Q: What does DFT-HSE06 give for wurtzite-type GaN with zinc substituted on 8.33% and niobium on 4.17% of the cation sites (stress-free, one quasi-random Ga42Zn4Nb2N48 cell, single domain) (remark: not checked against measurements)?
A: The elastic stiffness coefficient c11 (Voigt notation) is 342 GPa, the elastic stiffness coefficient c12 (Voigt notation) is 131 GPa, the elastic stiffness coefficient c13 (Voigt notation) is 101 GPa, the elastic stiffness coefficient c33 (Voigt notation) is 365 GPa and the elastic stiffness coefficient c44 (Voigt notation) is 92 GPa.

Task: estimate the r2SCAN on HSE06 geometries result for the hydrogen–vacancy complex (Hᵢ–V_N) in beta-Si₃N₄ (charge -1, spin 1/2, on the N site with 3 Si at a mean 1.74 Å, about C1 symmetry, nucleus: Si with 3 N at 1.79 to 1.82 Å, 2.79 Å from the atom with the most spin) (remark: this charge is never the stable one).
Answer: local spin population from Voronoi analysis 0.130 electrons